Simulation summary

trigonal ordered CdS0.5Se0.5 (11-20) surface (space group P3m1), t_film = 6.3 Å; LDA (remark: doubtful: it includes the strain energy of another functional's geometry); E_surf 0.45 J/m²
tetragonal Nb2RhCo (110) surface (space group P4/mmm), t_film = 5.9 Å; r2SCAN; E_surf 2.50 J/m²
BaCu2Si (space group P63/mmc), (11-20) surface, 10.3 Å film; LDA (remark: doubtful: it includes the strain energy of another functional's geometry); E_surf 1.28 J/m²
tetragonal Co4Pt3Pd2Ni (110) surface (space group P4/mmm), t_film = 5.6 Å; MACE-MPA-0 (machine-learned potential); E_surf 1.93 J/m²
tetragonal NaAcPb2S4 (100) surface (space group I4/mmm), t_film = 8.9 Å; BEEF-vdW (remark: doubtful: it includes the strain energy of another functional's geometry); E_surf 0.41 J/m²
tetragonal Ti3WNi2 (101) surface (space group P4/mmm), t_film = 11.7 Å; PET-OMat-S (machine-learned potential); E_surf 2.44 J/m²
Zr2AuGe2 (space group P4/mbm), (100) surface, 13.6 Å film; PET-OMat-S (machine-learned potential); E_surf 1.38 J/m²
rhombohedral La2SbSe (11-20) surface (space group R-3m), t_film = 6.6 Å; r2SCAN; E_surf 0.98 J/m²
monoclinic ScHfAu4 (010) surface (space group C2/m), t_film = 5.3 Å; PBEsol; E_surf 1.98 J/m²
Hf8Si (space group I4/mmm), (100) surface, 13.9 Å film; PBEsol; E_surf 2.07 J/m²
Ag8Sb (space group I4/mmm), (100) surface, 17.4 Å film; r2SCAN; E_surf 0.95 J/m²
hexagonal NaBeP (11-20) surface (space group P63/mmc), t_film = 9.2 Å; LDA (remark: doubtful: it includes the strain energy of another functional's geometry); E_surf 1.11 J/m²
tetragonal Al3AsSb2 (100) surface (space group I-4m2), t_film = 6.4 Å; HISS (remark: doubtful: it includes the strain energy of another functional's geometry); E_surf 0.77 J/m²
monoclinic AgGaTe2 (100) surface (space group P21/c), t_film = 7.6 Å; r²SCAN+rVV10; E_surf 0.23 J/m²
monoclinic Sr2PtZn (010) surface (space group P21/m), t_film = 4.4 Å; HSE06 (remark: doubtful: it includes the strain energy of another functional's geometry); E_surf 0.53 J/m²
tetragonal ZnTe (100) surface (space group P42/mnm), t_film = 14.8 Å; LDA (remark: doubtful: it includes the strain energy of another functional's geometry); E_surf 0.27 J/m²; vs observed: ZnTe (F-43m): surface energy = 0.56 J/m² ((110) face, fracture energy, fracture experiments)
Heusler ZrCo2Al (110) surface, t_film = 4.2 Å; SevenNet-l3i5 (machine-learned potential); E_surf 1.65 J/m²
rhombohedral Ba2IrNiZn6 (11-20) surface (space group R-3m), t_film = 13.2 Å; PBEsol; E_surf 0.99 J/m²
tetragonal Mn2Ge (001) surface (space group I4/mmm), t_film = 12.3 Å; LDA (remark: doubtful: it includes the strain energy of another functional's geometry); E_surf 1.33 J/m²
tetragonal ordered Ta3W0.5Mo0.5 (100) surface (space group I4/mmm), t_film = 6.9 Å; r2SCAN; E_surf 2.81 J/m²
rhombohedral Pt2NiCu5 (11-20) surface (space group R3m), t_film = 3.9 Å; optB88-vdW (remark: doubtful: it includes the strain energy of another functional's geometry); E_surf 2.16 J/m²
V4Cr (space group R-3m), (10-11) surface, 13.8 Å film; HSE06 (remark: doubtful: it includes the strain energy of another functional's geometry); E_surf 2.97 J/m²
monoclinic HgIn2PbCl4 (010) surface (space group C2/m), t_film = 8.7 Å; r²SCAN+SOC (remark: doubtful: it includes the strain energy of another functional's geometry); E_surf 0.16 J/m²
orthorhombic ordered Ba1.5Sr1.5Mg (100) surface (space group Immm), t_film = 8.9 Å; HISS (remark: doubtful: it includes the strain energy of another functional's geometry); E_surf 0.35 J/m²